DFT results

| formula | space group | case | functional | total spin population on the Al atoms [electrons] | total spin population on the N atoms [electrons] | total spin population on the Ti atoms [electrons] | total spin population on the Y atoms [electrons] |
|---|---|---|---|---|---|---|---|
| wurtzite aluminum nitride | P63mc | Ti_Al–Y_Al, charge -1, spin 1, about Cs symmetry | HSE06 | 0.18 | 0.26 | 1.51 | 0.06 |